Calculated properties

formula  case  method  remark  result
Te-site-doped 2H-MoTe2 (P63/mmc) with an atomic ratio C/(Te + C) of 2.08% (5.4×10²⁰ cm⁻³)  layered bulk, periodic dopants (q = 0), undoped r2SCAN+rVV10 cell, w/o SOC  r2SCAN on r2SCAN+rVV10 geometries  not checked against measurements  theoretical mean energy of the impurity band in the gap (above the valence band edge) 0.78 eV; theoretical bottom of the impurity band in the gap (above the valence band edge) 0.73 eV; theoretical top of the impurity band in the gap (above the valence band edge) 0.84 eV; filling of the impurity band in the gap 0.0 %; share on C of the impurity band in the gap 8 %; share on C's neighbors of the impurity band in the gap 10 %
Si (Fd-3m) with S on 1.56% of the Si sites (7.7×10²⁰ cm⁻³)  periodic array of neutral dopants, at the undoped r2SCAN lattice, no spin-orbit coupling  HSE06 on r2SCAN geometries  not checked against measurements; its carriers are neither clearly free nor bound  theoretical mean energy of the impurity band in the gap (above the valence band edge) 1.02 eV; theoretical bottom of the impurity band in the gap (above the valence band edge) 0.60 eV; theoretical top of the impurity band in the gap (above the valence band edge) 1.16 eV; filling of the impurity band in the gap 100 %; share on S of the impurity band in the gap 15 %; share on S's neighbors of the impurity band in the gap 36 %